Simulation summary

We ran r²SCAN on a Ga atom (bonded to 5 O; 3.37 Å from the defect) at interstitial H (charge -1; as a hydroxyl; nearest metals Ga at 2.5 Å, Ga at 2.6 Å, Ga at 3.1 Å, Ga at 3.1 Å and Ga at 3.2 Å) in amorphous-phase Ga2O3 (remark: such values missed their lab check; a learned potential made the glass; metals trap two of the electrons; includes a lasting rearrangement of the glass) and found that its quadrupole coupling C_Q of ⁷¹Ga is -9.2 MHz and its field-gradient asymmetry η is 0.44.
We ran r2SCAN on HSE06 geometries on a nearest-neighbor Ga_Si–Cr_i pair in diamond cubic Si (No. 227) (charge 0, spin 5/2, about C3v symmetry, nucleus: Si with 4 Si at 2.35 to 2.36 Å, 4.55 Å from the atom with the most spin, mean of 3 alike) and found that its net spin on the atom (in its Voronoi cell) is 0.009 electrons.
We ran r2SCAN molecular dynamics on the recoil ejection of SiO(CH3) from the surface of (101) face of α-cristobalite SiO2 with 4.9 OCH3 per square nanometre (SiO(CH3) launched as a whole with 31.68 eV along the outward normal, its Si having 3 bonds to surface O and lying 3.33 Å below the outermost atom, 1.63 nm² surface cell, T = 0 K, single trajectory) and found that its rise of the SiO(CH3) (at 5.3 fs) is 0.530 Å, its rise of the SiO(CH3) (at 10.56 fs) is 1.01 Å, its rise of the SiO(CH3) (at 16.57 fs) is 1.5 Å, its rise of the SiO(CH3) (at 24.12 fs) is 2.03 Å, its rise of the SiO(CH3) (at 31.28 fs) is 2.5 Å and its rise of the SiO(CH3) (at 40.07 fs) is 3.02 Å.
We ran HSE06 on r2SCAN geometries on Ge on C's site at the 30° Shockley partial in C (Fd-3m) (Burgers vector 1/6⟨112⟩, line along ⟨110⟩, glide plane (111), core structure: glide set, with its core atoms paired along the line, one defect per 10.1 Å of line) (remark: the same calculation in r2SCAN missed its lab check in Si) and found that its binding energy to the dislocation (positive if they attract, Fermi level 0.07 eV above the valence band) is 2.14 eV and its binding energy to the dislocation (positive if they attract, Fermi level 5.13 eV above the valence band) is 3.84 eV.
When a nearest-neighbor Ti_Hf–Zr_Hf pair in HfO2 (No. 29) (charge -2, spin 1, about C1 symmetry, nucleus: Ti with 7 O at 2.15 to 2.40 Å, part of the defect and with the most spin) is calculated with r2SCAN on HSE06 geometries (remark: not checked against measurements; the electron may be partly the host's own), the quadrupole coupling eQVzz/h of ⁴⁷Ti is -24.3 MHz.
We ran harmonic transition-state theory on r2SCAN+rVV10//rev-vdW-DF2 on the reaction HfHCpCl2* → HfHCl2* + (Cp)* on Hf/N-terminated HfN(100) (remark: the same calculation in rev-vdW-DF2 missed its lab check on barriers; DFT didn't follow the whole path) and found that its log10 of the forward rate constant in s⁻¹ (200 °C) is -1.7, its log10 of the forward rate constant in s⁻¹ (300 °C) is 0.9, its log10 of the forward rate constant in s⁻¹ (400 °C) is 2.8 and its log10 of the backward rate constant in s⁻¹ (300 °C, per site at unit coverages) is 5.6.
We ran rev-vdW-DF2 on the band of the Hf-O stretch of OH bonded to Hf and In (mixed with the In-O stretch of OH bonded to Hf and In; one mode per cell) at the reacting site after the step O-H* + HfCl4 → O-HfCl3* + HCl on hydroxylated bixbyite In2O3(111), with 3.4 bridging OH per nm² (1.8 nm² cell) (remark: not checked against measurements; noisy force constants; the product may have lower forms) and found that its infrared intensity (per cell, field normal to the surface) is 5.5 km/mol.
When C on Al's site next to Mg on Al's site in alpha-Al2O3 (R-3c) (charge -1, spin 1/2, about C1 symmetry, nucleus: Al with 6 O at 1.82 to 2.12 Å, 3.18 Å from the atom with the most spin) is calculated with PBEsol on HSE06 geometries, the quadrupole coupling eQVzz/h of ²⁷Al is 5.21 MHz and the net spin on the atom (in its Voronoi cell) is 0.012 electrons.
We ran r2SCAN with a full core hole on an O atom (neighbours Ga at 1.89 Å (which has 5 O), In at 2.06 Å (6 O), In at 2.25 Å (5 O)) in amorphous In-Ga-Zn oxide (In:Ga:Zn = 2:2:1) (defect-free, quenched sample 6, 1 eV broadening, energy scale calibrated to ZnO's measured peak) (remark: such values missed their lab check; a learned potential made the glass) and found that its onset of the O K-edge absorption (where the cross-section reaches 0.25 Mb) is 531.40 eV, its centroid of the O K-edge absorption (over 528 to 548 eV) is 538.42 eV, its peak energy of the O K-edge absorption (1st of 3 peaks) is 533.0 eV, its peak energy of the O K-edge absorption (2nd of 3 peaks) is 536.0 eV and its peak energy of the O K-edge absorption (3rd of 3 peaks) is 539.5 eV.
We ran RPBE on NiSi2 (Fm-3m) (fluorite-type structure, in tension along [111], other stresses relaxed) and found that its true tensile stress (at 12.5% tensile strain) is 13.7 GPa, its true tensile stress (at 15% tensile strain) is 14.9 GPa, its true tensile stress (at 17.5% tensile strain) is 16.6 GPa, its true tensile stress (at 20% tensile strain) is 18.0 GPa, its true tensile stress (at 22.5% tensile strain) is 19.5 GPa and its true tensile stress (at 25% tensile strain) is 21.0 GPa.
When a Si atom (bonded to 1 H at 1.79 Å and 3 C at 1.83 to 1.86 Å; bonded to the added H; 3.9 Å into the 4H-SiC from the interface) at interstitial H (charge +1; 3.3 Å into the 4H-SiC from the interface) in a stack of nitrided SiO2 film on a 4H-SiC(11-20) substrate is calculated with PBEsol ΔSCF on HSE06 geometries (remark: atoms' shifts narrowly missed their lab check; one small model of the interface; the frozen core made Si's shifts 12% too large in test molecules), the core-level Si 2p binding-energy shift (relative to the mean line inside the 4H-SiC without the defect) is 1.05 eV, the initial-state part of the Si 2p shift (relative to the mean line inside the 4H-SiC without the defect) is 1.09 eV and the final-state (screening) part of the Si 2p shift (relative to the mean line inside the 4H-SiC without the defect) is -0.04 eV.
We ran ωB97M-V/SMD//B3LYP-D4 on In-O bond breaking by H2O2(aq), without O-O scission, in In2O3 modeled as an In(OH)F(H2O)-OIn(OH)2(H2O) cluster (microsolvated by 3 additional H2O, etchant at 1 M, associative route (new group binds the metal first), not the lowest identified) (remark: this method missed its lab check; the metal has fewer neighbors than in many solids, so may react far more easily than its film; the metal may hold too few waters; ωB97M-V's barriers on metals are below measured ones; forms with a further bridge, which can be much lower, were left out) and found that its Gibbs energy barrier at 25 °C (largest rise from the reactants or any minimum reached first) is 49.4 kJ/mol.
We ran rev-vdW-DF2 on CH3CH(CH3)O adsorbed on Si/Ti-terminated Ti5Si3(0001) (remark: the program warned about an electronic state) and found that its shortest bond from adsorbate O to surface Ti is 2.09 Å, its C-C bond length within the adsorbate is 1.52 Å and its C-O bond length within the adsorbate is 1.47 Å.
When the reaction Si2H6* → 2 SiH3* on Ru(10-15) precovered with 2.4 Me-amd per nm² (1.69 nm² cell, Me-amd: N,N'-dimethylacetamidinate) is calculated with r2SCAN+rVV10//rev-vdW-DF2 (remark: the same calculation in rev-vdW-DF2 missed its lab check on clean surfaces' barriers; an adsorbed state may be short-lived; the barrier may be far too high, as the path may not begin at the reactant's lowest pose; only an estimate, as no saddle converged), the reverse activation barrier from the separately adsorbed products is 1.21 eV.
We ran r2SCAN+rVV10//rev-vdW-DF2 on SiHCl2 adsorbed on Si-terminated TaSi2(10-12) precovered with 3.9 N(CH3)2 per nm² (1.53 nm² cell) (remark: the same calculation in rev-vdW-DF2 missed its lab check on clean surfaces; the layer rearranges into a higher form than its reference, and a lower one may exist) and found that its formation energy (against HCl(g), SiH4(g) and H2(g)) is -1.79 eV.
When the gas-phase abstraction Rh(Me-amd)(CO)2 + NH2 → Rh(CH3NC(CH3)NCH2)(CO)2 + NH3 (Me-amd: N,N'-dimethylacetamidinate) is calculated with ωB97M-V//ωB97X-D3(BJ) (remark: this method missed its lab check on activation energies), the activation enthalpy at 298 K (from separated reactants, doublet path) is -13.4 kJ/mol.
When the intermediate in the aqueous cleavage of the Si-C bond of Si(OH)3-C2H5 (a cluster model of a low-k film, as made or after a plasma) by HF2⁻ (3 further explicit waters, etchant at 1 mol/L, associative path; at this point: adduct) is calculated with ωB97M-V/SMD//B3LYP-D4, the Si-C Wiberg bond order (bond to the leaving group) is 0.75, the intrinsic atomic orbital charge on the central Si is 1.81 e, the intrinsic atomic orbital charge on the leaving C is -0.73 e and the Si-F Wiberg bond order (new bond) is 0.47.
We ran LAK on r2SCAN geometries on an O atom (bonded to 4 In at 2.13 to 2.41 Å) (the lower in coupling of 2 such) in amorphous In-Zn-O with In:Zn = 2:1 (non-defective cell, melt-quench realization 7) (remark: such values missed their lab check; a learned potential made the glass) and found that its quadrupole coupling C_Q of ¹⁷O is 1.07 MHz.
When the gas-phase dissociative electron attachment e⁻ + Te(NH2)(OtBu) → Te(OtBu)⁻ + NH2 is calculated with B2GP-PLYP-D3(BJ)//ωB97X-D3(BJ) (remark: not checked against measurements), the thermochemical threshold energy at 0 K is 0.58 eV.
When the reaction Si-O + HCl → Si-Cl + H-O of one molecule with one Si-O bond in boron-doped amorphous silica (4 B per 15 Si, Si30B8O72 supercell) (local geometry of one site selected for a low transition state: Si–O 1.62 Å, Si–O–Si 127°, 4 O nearest neighbours at the attacked Si, 2 Si at the leaving O) is calculated with transition-state theory on r2SCAN+rVV10 (remark: not checked against measurements; the glass is a bond-switching model; rough, as the saddle's unstable mode wasn't resolved; no tunnelling or back reaction), the log10 of the prefactor in s⁻¹ (including the zero-point term, 25 °C) is 11.0, the log10 of the rate constant in s⁻¹ (once the molecule is beside the bond, 400 °C) is 1.7, the log10 of the rate per bond in s⁻¹ (in equilibrium with the gas at 1 bar, 400 °C) is -1.5, the log10 of the prefactor in s⁻¹ (including the zero-point term, 400 °C) is 11.1, the log10 of the rate constant in s⁻¹ (once the molecule is beside the bond, 900 °C) is 5.7 and the log10 of the rate per bond in s⁻¹ (in equilibrium with the gas at 1 bar, 900 °C) is 1.4.
When Vac_Co-mediated W_Co diffusion in α-Co (path: the lowest for long-range travel) is calculated with RPBE (remark: this method missed its lab check), the migration barrier at a hydrostatic volume change of -1.5% is 0.832 eV, the migration barrier at a hydrostatic volume change of +1.5% is 0.780 eV, the migration barrier at -2% biaxial strain in the (001) plane is 0.844 eV, the migration barrier at +2% biaxial strain in the (001) plane is 0.744 eV, the migration barrier at -1% strain under uniaxial stress along [100] in the most favourable orientation is 0.757 eV and the migration barrier at +1% strain under uniaxial stress along [100] in the most favourable orientation is 0.766 eV.
We ran LAK on r2SCAN geometries on an O atom (bonded to 3 In; 3.33 Å from the defect) at an O vacancy holding two H (charge 0; as two H on metals; the missing O was bonded to 4 In; nearest metals In at 2.2 Å, In at 2.2 Å, In at 2.3 Å, In at 2.4 Å and Ga at 3.7 Å) in amorphous In-Ga oxide (In:Ga = 2:1) (remark: such values missed their lab check; a learned potential made the glass) and found that its quadrupole coupling C_Q of ¹⁷O is 3.87 MHz.
When the homogeneous gas reaction ScCl3 + GeH2 → Sc(GeH2Cl)Cl2 (bond insertion) is calculated with ωB97X-D3(BJ) (remark: the bond is only partly broken in the product), the Hirshfeld charge on the Sc in the product is 0.48 e and the Hirshfeld charge on the Ge in the product is 0.19 e.
When the reaction O-WCl4* + H2O → O-WCl3(OH)* + HCl (co-reactant's ligand exchange; following O-H* + WCl5 → O-WCl4* + HCl; the grafted W is bonded to one O and one OH of the surface) on amorphous InGaZnO4 with 6.9 OH groups per square nanometer (1.16 nm² surface cell) is calculated with r2SCAN+rVV10 (remark: charge probably enters the slab's conduction band, so it's sensitive to the k-mesh and method; one patch of a glass that a learned potential made; other bonds change too; the reference surface relaxed to a lower form; the starting fragment isn't quite the equation's), the zero-point correction to the reaction energy (from the separated reactants to the separated products) is -0.07 eV.